First-principles data

With HSE, we obtain for the Be–B complex ($\mathrm{Be_{Ga}}$–$\mathrm{B_{Ga}}$) in GaN (charge 0, spin 1/2, about Cs symmetry, nucleus: Ga with 4 N at 1.94 to 1.98 Å, 4.02 Å from the atom with the most spin, mean of 2 alike) a ⁶⁹Ga nuclear quadrupole coupling eQV_zz/h of -8.50 MHz, a quadrupolar asymmetry parameter η$_{Q}$ of 0.39, a Voronoi spin population of the atom of 0.004 electrons, a local p-channel spin population (PAW-sphere projection) of 0.003 electrons and an integrated d spin density inside the atomic PAW sphere of 0.001 electrons.